Compound & Case & Theory & Remark & Minimum Al-Ge distance between adsorbate Al and surface Ge [Å] & Minimum C-Ge distance between adsorbate C and surface Ge [Å] & Largest adsorption-induced change in Al-C bond length [Å] & Largest adsorption-induced change in Al-H bond length [Å] & Largest adsorption-induced change in C-H bond length [Å] \\
\hline
AlHMe2 adsorbed on bare Ge(100), with buckled dimers (p(2×2)) & molecular adsorption, coverage 0.78 nm⁻² & r2SCAN+rVV10 & at best metastable, as a reacted form is lower in r2SCAN+rVV10 & 2.58 & 2.13 & 0.287 & -0.010 & 0.010 \\